Calculated properties

We ran PET-OMat-S (machine-learned potential) on Co2NiAl in I4/mmm and found that its mean atomic volume is 11.3 Å³ per atom.
We ran r2SCAN on a (110) slab of InSb (9.4 Å film) (remark: doubtful: it includes the strain energy of another functional's geometry) and found that its surface energy is 0.44 J/m2.
We ran LDA on a (100) slab of Zn5S4Te in #119 (7.8 Å film) and found that its electron affinity (EA) is 3.80 eV.
We ran PBEsol on C substituting for N (next to 1 Al and 5 Ga) in Ga3AlN4 in Cmmm (25% C) (remark: doubtful) and found that its total spin magnetic moment of the cell is 0.000 μB and its maximum spin magnetic moment on a single atom is 0.000 μB.
We ran r2SCAN+rVV10 on an atomically thin sheet of 3R-MoSSe (1 layer) (remark: doubtful) and found that its VBM depth below vacuum is 5.49 eV.
When Co2SbAsSe2 in #4 is calculated with PBEsol (remark: doubtful), the electron effective mass is 2.25 mₑ.
We ran PW91 on a (11-20) slab of Pb2SnS2Se in #156 (8.5 Å film) and found that its calculated direct gap E_g,dir is 1.325 eV.
When SrCdSi3 in #107 is calculated with PBEsol, the density of electronic states g(E) within roughly 0.2 eV on either side of the Fermi level is 0.308 states/eV per atom.